ordered Ge2.5Si0.5N4 (space group No. 6), Al-on-Ge substitution (site 3 of 5), 20% Al substitution / DFT (PBEsol) / lattice parameter along the a axis 8.056 Å / lattice parameter b 3.047 Å / unit-cell edge length c 8.005 Å / average distance from the impurity site to the 4 nearest atoms 1.857 Å / relative variation of the volume per atom 0.728 %
SrAuSi3 (space group I4mm), Zn substituting for Au, 1 in 5 / DFT (r2SCAN) / lattice parameter along the a axis 4.433 Å / unit-cell edge length c 9.863 Å / average distance from the impurity site to the 5 nearest atoms 2.525 Å / relative variation of the volume per atom -0.257 %
BaGa2 (space group No. 129), Zn-on-Ga substitution (site 2 of 2), on 1 of 16 sublattice sites / DFT (PBEsol) / lattice parameter along the a axis 4.575 Å / unit-cell edge length c 7.698 Å / average distance from the impurity site to the 4 nearest atoms 2.663 Å / relative variation of the volume per atom -0.388 %
S (space group P3121) / PBE+D3(BJ) (remark: doubtful) / lattice parameter along the a axis 4.327 Å
Nb3S4 (space group No. 176), Se-on-S substitution (6-fold site), on 1 of 16 sublattice sites / DFT (PBE) / lattice parameter along the a axis 9.688 Å / unit-cell edge length c 3.402 Å / average distance from the impurity site to the 6 nearest atoms 2.672 Å / relative variation of the volume per atom 1.373 %
RbGaS2 (space group No. 15) / DFT (r2SCAN) / lattice parameter along the a axis 7.526 Å / lattice parameter b 11.53 Å / unit-cell edge length c 5.889 Å / density 3.156 g cm⁻³ / average nearest-neighbour interatomic distance 2.588 Å / average distance from Rb to its 8 nearest neighbors 3.594 Å
HfNbS4 (space group No. 164), vanadium-on-Nb substitution, on 1 of 4 sublattice sites / PBE+D3(BJ) / lattice parameter along the a axis 3.472 Å / unit-cell edge length c 11.41 Å / average distance from the impurity site to the 6 nearest atoms 2.438 Å / relative variation of the volume per atom -0.467 %
InAlAsSb (space group R3m), Si substituting for As, 25% Si / DFT (r2SCAN) / lattice parameter along the a axis 3.941 Å / unit-cell edge length c 20.57 Å / average distance from the impurity site to the 6 nearest atoms 2.724 Å / relative variation of the volume per atom -0.686 %
ordered In0.25Ga0.25Al0.5N (space group No. 156) / DFT (PBE) / lattice parameter along the a axis 3.254 Å / unit-cell edge length c 10.64 Å / density 5.010 g cm⁻³ / average nearest-neighbour interatomic distance 1.946 Å / smallest interatomic separation 1.880 Å
InAl2N3, (11-20) film, about 10 Å thick (on the ordered crystal's own axes) / DFT (PBE) / lattice parameter along the a axis 5.637 Å / lattice parameter b 8.083 Å / average nearest-neighbour interatomic distance 1.905 Å / thickness between the outermost atoms 8.819 Å
Ta2F (space group Fmmm) / DFT (r2SCAN) / lattice parameter along the a axis 3.398 Å / lattice parameter b 4.288 Å / unit-cell edge length c 13.16 Å
Ge2SiC (space group No. 31) / DFT (PBEsol) / lattice parameter along the a axis 3.093 Å / lattice parameter b 8.086 Å / unit-cell edge length c 4.802 Å / density 5.125 g cm⁻³ / average nearest-neighbour interatomic distance 2.067 Å / smallest interatomic separation 1.865 Å
ZrTiSnSe6, two-dimensional crystal / DFT (PBEsol) / lattice parameter along the a axis 3.692 Å / lattice parameter b 19.35 Å / thickness between the outermost atoms 3.357 Å
ZrPtSi (space group No. 62), Ti-on-Zr substitution, 25% Ti substitution / DFT (PBE) / lattice parameter along the a axis 6.592 Å / lattice parameter b 3.897 Å / unit-cell edge length c 7.557 Å / average distance from the impurity site to the 15 nearest atoms 3.024 Å / relative variation of the volume per atom -2.244 %
AlN (space group Fm-3m), In substituting for Al, 1 in 27 / DFT (PBEsol) / lattice parameter along the a axis 4.074 Å / average distance from the impurity site to the 6 nearest atoms 2.150 Å / relative variation of the volume per atom 2.186 %
ZrWS4 (space group No. 7), Sb-on-S substitution (next to 5 S, 2 W and 2 Zr), 12.5% Sb substitution / DFT (r2SCAN) / lattice parameter along the a axis 6.154 Å / lattice parameter b 6.334 Å / unit-cell edge length c 6.500 Å / average distance from the impurity site to the 9 nearest atoms 3.039 Å / relative variation of the volume per atom 6.675 %